First-principles data

formula; symmetry; case; theory; remark; result; expt.
In3GaP4; Amm2; Sn substituting for Ga, site fraction 1/4; DFT-PBE; doubtful: it includes the strain energy of another functional's geometry; ΔE_sub 1.10 eV; -
sinoite (Si2N2O); -; -; HSE06@PBE; -; theoretical lowest direct bandgap 6.605 eV; -
SiO2; P213; neutral O vacancy (site 1 of 2), 24-atom cell, Si-rich; r2SCAN+rVV10; doubtful: it includes the strain energy of another functional's geometry; formation energy 1.17 eV; -
ScY2AlO6 (11-20); P-6m2; 7.1 Å thin film; DFT-PBE; -; E_vac − E_CBM 1.90 eV; -
BP; I-4m2; neutral P-site vacancy, +1.6% biaxial strain in the (001) plane, 32-atom supercell; HSE03; -; "theoretical largest gap near EF 0.722 eV; theoretical gap between the highest occupied and lowest unoccupied levels 0.000 eV; total spin magnetic moment of the cell 1 μ_B; largest local magnetic moment (spin contribution) 0.095 μ_B"; undoped BP (phase not stated): band gap 2.1 eV (indirect, approximate)
FeTi2S4 (001); C2/m; 10.0 Å thin film; r2SCAN+rVV10; doubtful; work function Φ 5.10 eV; -
Cd2ZnSSe2 (100); I-4m2; 6.3 Å thin film; DFT-r2SCAN; -; E_vac − E_CBM 3.87 eV; -
PbZnS2; P63mc; neutral Pb-site vacancy, 32-atom host supercell; rev-vdW-DF2; -; "theoretical largest gap near EF 0.960 eV; theoretical gap between the highest occupied and lowest unoccupied levels 0.000 eV"; -
Pd2Au3CuSbSi3; Pm; -; LAK; doubtful: it includes the strain energy of another functional's geometry; formation energy from the elements 0.12 eV per atom; -
ZrTiC2 (010); Pmmn; 7.2 Å thin film; DFT-PBEsol; -; mean density of states in a window of roughly ±0.2 eV centred on EF 0.326 states/eV per atom; -
zincblende InP; F-43m; Sn substituting for In, site fraction 1/16; DFT-PBEsol; doubtful; ΔE_sub 1.10 eV; -
BiPTa2O4S4; Cm; -; rev-vdW-DF2; -; theoretical bandgap 2.08 eV; -
ScLaBiAlO6; R3; -; DFT-r2SCAN; doubtful; directional harmonic mean hole mass ⟨1/mh*⟩⁻¹ 4.077 m_e; -
SiGeO4; C2221; -; DFT-PBEsol; doubtful: it includes the strain energy of another functional's geometry; formation energy from the elements -2.13 eV per atom; -
InGa2As3 (010); Imm2; 6.1 Å thin film; DFT (LDA); -; surface formation energy 0.79 J/m²; -
AlInN2; P-4m2; -; PBEsol+D3; -; mean atomic volume 12.8 Å3/atom; -